When CeP2O7 (R-3) (spin-unpolarized) is calculated with r2SCAN, the calculated E_g (direct) is 1.90 eV. When KMn2SbSe (I4mm) is calculated with r2SCAN, the electron effective mass is 1.37 m_0. When Pd3ZnIn2 (P4/mmm) is calculated with r2SCAN, the spectral width of the hyperbolic region is 0.00 eV, the CIELAB chroma C*_ab is 23, the L* colour parameter is 75, the redness (a*) is 21, the b* value is 11 and the lowest principal plasma energy is 6.73 eV. We ran r²SCAN+rVV10 on Hg2SiF6 (P2_12_12_1) and found that its magnetization M is 0.00 μB/atom. We ran r²SCAN+rVV10 on demicheleite-(Br) (bismuth sulfobromide) (Pnma) and found that its calculated density is 6.50 g/cm3, its energy above the convex hull of competing phases is -41 meV atom⁻¹ and its cohesive energy is 3.02 eV atom⁻¹. In experiments on BiSBr (Pnma), the density is 6.83 g/cm³ (298 K, X-ray). We ran r²SCAN+D4 on CdGa2Ge2Te2Cl2 (P-3m1) and found that its calculated E_P at the smallest direct gap is 1.93 eV and its calculated absorption onset relative to the band gap is 0.10 eV. When Sb2O2(SO4) (C2) is calculated with r²SCAN+D4, the atomic volume is 15.5 Å³ per atom. We ran linear response in PBEsol on Ti2CN (R-3m) and found that its electron-phonon interaction constant λ is 0.43. We ran r2SCAN on half-Heusler HfRhSb and found that its electron effective mass is 1.29 m_0. When CsLiH2 (P4/mmm) is calculated with HSE06, the calculated VBM–CBM gap is 1.48 eV. When CaBN (I4/mmm) is calculated with r2SCAN, the calculated density is 2.58 g/cm3, the energy above the convex hull of competing phases is 94 meV atom⁻¹, the cohesive energy is 5.38 eV atom⁻¹ and the total density of states (TDOS) at E_F is 0.22 per eV per atom. When Y6WO12 (R-3) is calculated with r2SCAN, the calculated density is 5.89 g/cm3, the energy above the convex hull of competing phases is -17 meV atom⁻¹ and the cohesive energy is 7.14 eV atom⁻¹. Experimentally, Y6WO12 (Fm-3m) has a density of 6000 kg/m³.